{"formula": "amorphous SnO2 network", "case": "one Ar atom, at rest in the deepest energy well of a single cell, centered 2.3 Å from the closest atom of the undisturbed matrix, with a closest contact of 2.60 Å between Ar and O", "xc": "r2SCAN+rVV10", "remark": "a learned potential made the glass", "guest harm. vib. freq. (highest, glass fixed) [cm-1]": 240, "2nd highest harmonic normal-mode frequency of the gas species with the glass network fixed [cm-1]": 160, "ω_harm of the guest (3rd highest mode, fixed host) [cm-1]": 130}
{"formula": "gaseous TiCpBr2", "case": "name: dibromo(cyclopentadienyl)titanium", "xc": "G0W0@ωB97X-D3(BJ)//ωB97X-D3(BJ)", "remark": "not checked against measurements", "binding energy of the occupied level numbered 1 from the HOMO, degenerate sets counted once [eV]": 8.2, "binding energy of the occupied level numbered 2 from the HOMO, degenerate sets counted once [eV]": 9.4, "binding energy of the occupied level numbered 3 from the HOMO, degenerate sets counted once [eV]": 10.1, "binding energy of the occupied level numbered 4 from the HOMO, degenerate sets counted once [eV]": 10.5, "binding energy of the occupied level numbered 5 from the HOMO, degenerate sets counted once [eV]": 10.7, "binding energy of the occupied level numbered 6 from the HOMO, degenerate sets counted once [eV]": 10.8}
{"formula": "Cl-terminated Si(100)-(2×1), one Cl per dimer atom", "case": "etch step Cl(g) → Cl (on its neighbour Si), with the surface's C-Si (the named bond) parted (the first reaction of Cl• near the C-Si dimer bond of (*Si)2(*SiCl)CCl; C in place of the reacting Si atom), surface unit cell of 1.18 nm²", "xc": "r2SCAN+rVV10", "remark": "its electronic state is in doubt", "bond distance of the new Si–Cl bond in the final state [Å]": 2.04}
{"formula": "INT1 for aqueous H3PO4/H3O⁺ cleavage of the Si-N bond in Si(NH2)(OH)2-N(SiH3)2, a silicon nitride cluster model", "case": "3 further explicit waters, etchant at 1 mol/L, its parts already together, associative path; at this point: adduct", "xc": "B3LYP-D4/C-PCM", "internuclear distance of the scissile Si–N bond to the leaving group [Å]": 1.745}
{"formula": "Si-Sn bond oxidation in SiGeSn (modeled as a Si(OH)3-SnH3 cluster) by peracetic acid (PAA) in aqueous solution", "case": "3 further explicit waters, etchant at 1 mol/L, a second alternative to the lowest path found, multistep oxidation", "xc": "ωB97M-V/SMD//B3LYP-D4", "remark": "this method missed its lab check", "Gibbs energy of activation at 25 °C taken as the largest increase from the reactants or any preceding minimum [kJ/mol]": 74.7}
{"formula": "amorphous mixed oxide of indium, gallium and zinc in the atomic proportions 10:1:1", "case": "In atom (bonded to 6 O at 2.06 to 2.37 Å), undefected host, quenched structure no. 5", "xc": "r2SCAN with semicore states", "remark": "such values missed their lab check, which had only other elements; a learned potential made the glass", "C_Q (e²qQ/h) of ¹¹⁵In [MHz]": 379}
{"formula": "corundum (Al2O3)", "case": "Ni_i defect, charge +3, spin 1/2, about Ci symmetry, nucleus: O with 4 Al at 1.84 to 1.99 Å, 4.63 Å from the atom with the most spin, mean of 2 alike", "xc": "PBEsol on HSE06 geometries", "isotropic ¹⁷O hyperfine constant A_iso [MHz]": -1.91, "¹⁷O anisotropic HFCC A_aniso (A∥ = A_iso + 2A_aniso) [MHz]": -1.14, "¹⁷O quadrupole coupling constant [MHz]": 2.22, "∫(ρ↑ − ρ↓) dV over the atom's Voronoi cell [electrons]": 0.006}
{"formula": "aminated monoclinic HfO2(001), with 3.8 bridging NH2 and 3.8 bridging OH per nm²", "case": "band of the Mo-O stretch of O bonded to Hf and Mo (mixed with the wag of NH2 bonded to two Hf; one mode per cell) at the reacting site after the step N-H* + MoO2Cl2 → N-MoO2Cl* + HCl, 1.1 nm² cell", "xc": "rev-vdW-DF2", "remark": "not checked against measurements; the product may have lower forms", "infrared intensity per cell for polarization perpendicular to the surface [km/mol]": 0.9}
{"formula": "surface reaction CH3CH(CH3)OH_ads → CH3CH(CH3)O_ads + H_ads on Ir(111) with 2.9 × 10¹⁴ cm⁻² of preadsorbed CH2CHCH2", "case": "1.03 nm² surface supercell", "xc": "optB88-vdW//rev-vdW-DF2", "remark": "the same calculation in rev-vdW-DF2 missed its lab check on clean surfaces' barriers", "transition-state destabilisation relative to the clean surface, both energies referenced to the gas (positive = less stable) [eV]": 0.12}
{"formula": "indium zinc oxide (amorphous, 5 In per 1 Zn)", "case": "O atom (bonded to 4 In; 3.90 Å from the defect) at an O vacancy (charge +2; the missing O was bonded to 4 In; nearest metals In at 2.3 Å, In at 2.7 Å, In at 2.7 Å, In at 2.8 Å and In at 3.4 Å)", "xc": "r2SCAN", "remark": "not checked against measurements; a learned potential made the glass; without the cell's charged background, about 0.2 eV higher per unit of positive charge; with the core hole its sign may differ", "initial-state chemical shift of the O 1s binding energy from its mean in the defect-free film [eV]": 0.02, "change in the atom's initial-state O 1s binding energy on introducing the defect [eV]": 0.05}
{"formula": "adsorbate-free Co(0001)", "case": "surface Co atom (bonded to 9 Co, and to O of the adsorbate; 0.2 Å above the adsorbate-free surface's top heavy atom) beside intact adsorbed MeSO3H, adsorbed at an areal density of 1.19/nm²", "xc": "r2SCAN+rVV10", "remark": "at best metastable, as a reacted form is lower", "length of the shortest cobalt–cobalt bond [Å]": 2.48, "maximum bond distance r_max(Co–Co) [Å]": 2.51, "bond length between surface Co and adsorbate O [Å]": 2.10}
{"formula": "a Si dangling bond (backed by three Si) near the interface of Al2O3 on Si(001)", "case": "0.9 Å into the Si from interface 1, the upper (001) face of Si against Al2O3, total charge 0, reaction: Si-H → bare Si + H on a nearby anion", "xc": "HISS + transition-state theory with a kT/h prefactor", "remark": "one path at one site in one model; the atom ends bonded to another, not bare; the same calculation in HSE06 missed its lab check", "log10(k_reverse [s⁻¹]) at 125 °C, incl. ZPE": 5.2, "log10(k_reverse [s⁻¹]) at 400 °C, incl. ZPE": 8.6}
{"formula": "α-quartz GeO2", "sg": "P3121, no. 152", "case": "K_Ge defect", "xc": "HSE06", "remark": "this charge state isn't settled", "nearest-neighbour K–O distance, charge state -3 [Å]": 2.52, "distance of the K atom from the lattice site, charge -3 [Å]": 0.30}
{"formula": "HCOOH* dissociation to HCOO* and H* on Rh(111) with 1.9 preadsorbed methylcyclopentadienyl groups per nm²", "case": "1.57 nm² surface supercell", "xc": "harmonic transition-state theory on r2SCAN+rVV10//rev-vdW-DF2", "remark": "the same calculation in rev-vdW-DF2 missed its lab check on clean surfaces' barriers; any barrier to entering the layer is left out; the slab's lower magnetic state isn't used", "log10 of the reactive sticking probability at 300 °C, assuming no blocking by the layer": 0.0}
{"formula": "Ti at the Σ3 (111)[1-10] STGB of W (bcc)", "case": "substitutional solute on the W site, 5.75 atoms nm⁻²", "xc": "PBEsol+SOC + Landauer transport", "remark": "the same calculation in r2SCAN missed its lab check on pure metals' clean boundaries; the solute hardly binds there; the solute's site lies off the boundary plane; the functionals differ widely on the added resistance; may not be converged", "solute contribution to the specific grain boundary resistance [fΩ m²]": 0.52, "specific resistance [fΩ m²]": 1.96, "1 − T̄ (T̄ = mean electron transmission probability) [%]": 60.9, "Landauer conductance per unit area [×10¹⁵ S/m²]": 0.3101}
{"formula": "amorphous mixed oxide of indium, gallium and zinc in the atomic proportions 1:3:6", "case": "Zn atom (bonded to 3 O and 1 H; to 4 O without the defect; 1.72 Å from the defect) at interstitial H (charge -1; as H on metal; nearest metals Zn at 1.6 Å, Zn at 1.7 Å, Zn at 2.8 Å, Zn at 2.8 Å and Ga at 2.9 Å)", "xc": "r2SCAN", "remark": "such values missed their lab check; a learned potential made the glass; usually not the lowest form at this charge; includes a lasting rearrangement of the glass; the sign means little, as η is near 1", "QCC C_Q for Zn-67 [MHz]": -14.6, "asymmetry parameter η of the electric field gradient tensor": 0.90}
{"formula": "GaAs", "case": "C_As–As_Ga complex, charge +1, C3v symmetry, local vibrational mode: the 2nd highest of 2, mainly a stretch of As-C", "xc": "r2SCAN", "harmonic isotopic shift Δν relative to ¹²C on ¹³C labeling of the defect's C atom [cm-1]": -18.3}
{"formula": "clean a-InGaZnO4 slab", "case": "reaction SiH(NMe2)3 → SiH(NMe2)2* + NMe2* (dissociative adsorption), 1.16 nm² surface cell", "xc": "HSE06-D3(BJ)//r2SCAN+rVV10", "remark": "r2SCAN+rVV10 missed its lab check on barriers; a higher saddle may lie on the way; one patch of a glass that a learned potential made", "forward barrier from the adsorbed state [eV]": 1.32, "E(TS) − E(separated reactants) [eV]": -1.48, "Ea,rev [eV]": 0.19}
{"formula": "wurtzite AlN", "sg": "P63mc", "case": "Sb on N's site, charge +3, spin 3/2, about C3v symmetry, nucleus: N with 4 Al at 1.83 to 1.92 Å, 3.17 Å from the atom with the most spin, mean of 6 alike", "xc": "r2SCAN on HSE06 geometries", "remark": "the ground state is unsure; the sign means little, as η is near 1", "¹⁴N nuclear quadrupole coupling constant [MHz]": -0.32}
{"formula": "indium gallium oxide (amorphous, 3 In per 1 Ga)", "case": "O atom (bonded to 3 In; 2.74 Å from the defect) at an O vacancy holding one H (charge +1; as H on metal; the missing O was bonded to 3 In; nearest metals In at 2.2 Å, In at 2.5 Å, In at 2.6 Å, In at 2.8 Å and Ga at 3.0 Å)", "xc": "r2SCAN", "remark": "not checked against measurements; a learned potential made the glass; without the cell's charged background, about 0.2 eV higher per unit of positive charge; with the core hole its sign may differ", "initial-state chemical shift of the O 1s binding energy from its mean in the defect-free film [eV]": -0.06, "change in the atom's initial-state O 1s binding energy on introducing the defect [eV]": 0.23}
{"formula": "scission of surface-bound HCOOH into surface-bound HCO and OH on Mo(110) predosed with O to 6.2 atoms/nm²", "case": "1.12 nm² surface supercell", "xc": "optB88-vdW//rev-vdW-DF2", "remark": "the same calculation in rev-vdW-DF2 missed its lab check on clean surfaces' barriers; the layer rearranges into a higher form than its reference, and a lower one may exist; any barrier to entering the layer is left out", "Ea,app (from the gas-phase reactant) [eV]": -0.96}
{"formula": "bare θ-TaN(0001), ending in Ta", "case": "recoil ejection of N from the surface, single trajectory, N bonded to 6 Ta atoms of the slab and 1.47 Å lower than the highest atom, given 11.13 eV of kinetic energy along the outward normal, 0.89 nm² supercell, T = 0 K", "xc": "r2SCAN molecular dynamics", "change in potential energy ΔU at t = 4.48 fs [eV]": 2.10, "change in potential energy ΔU at t = 9.9 fs [eV]": 5.97, "change in potential energy ΔU at t = 15.7 fs [eV]": 6.06, "change in potential energy ΔU at t = 21.99 fs [eV]": 2.35, "change in potential energy ΔU at t = 26.33 fs [eV]": 1.43, "change in potential energy ΔU at t = 31.66 fs [eV]": 3.65}
{"formula": "Ge–O bond scission in Ge(OGeH3)2(OH)-OGeH3, a molecular model of GeO2, via acidic hydrolysis with H3O⁺ in water", "case": "3 additional explicit water molecules, 1 M etchant, associative mechanism", "xc": "ωB97M-V/SMD//B3LYP-D4", "remark": "this method missed its lab check; probably too high, as the hydronium must stay beside the bond", "Gibbs free energy of association of the separated reactants into the reactant complex at 25 °C [kJ/mol]": 20.3, "free energy of TS1 (Ge–O formation with H transfer) relative to the isolated reactants at 25 °C [kJ/mol]": 41.0, "free-energy difference at 25 °C (first intermediate, an adduct, minus separated reactants) [kJ/mol]": 32.5, "G_rel of intermediate 2 (adduct, 25 °C, reference: reactants at infinite separation) [kJ/mol]": 34.1, "ΔG(INT3, adduct) vs. separated reactants at 25 °C [kJ/mol]": 50.5, "ΔG(INT4) vs. separated reactants (adduct, 25 °C) [kJ/mol]": 44.8}
{"formula": "β-phase Ga2O3 (C2/m) doped on Ga sites to Bi/(Bi + Ga) = 1.67 at.% (6.3×10²⁰ Bi atoms/cm³)", "case": "periodically repeated neutral dopants, site with 6 O neighbors, r2SCAN lattice constants of the pristine host, no SOC", "xc": "r2SCAN", "remark": "not checked against measurements", "conduction band velocity renormalization v/v_undoped at the nominal Fermi level for one electron per dopant (corrected for Brillouin-zone folding)": 0.96, "Bloch character of the unfolded conduction band at the filling level for one electron per dopant atom [%]": 92, "Bi-derived fraction of the conduction band (CB) at the nominal Fermi level for one electron per impurity [%]": 0.9, "percentage contribution of the replaced atom to the undoped conduction band, at the level it would fill to if each dopant gave one electron [%]": 0.9}